DFT results

formula	system	theory	remark	Eea relative to the bulk conduction-band edge (mean of both sides) [eV]
free-standing HfO2 slab (parent phase: antipolar orthorhombic Pbca, orientation: (100), cation layers: 12)	indices based on a 10.0 × 5.2 × 5.0 Å unit cell, bare surfaces	r2SCAN+rVV10	not checked against measurements; the k-mesh can miss a band edge	3.00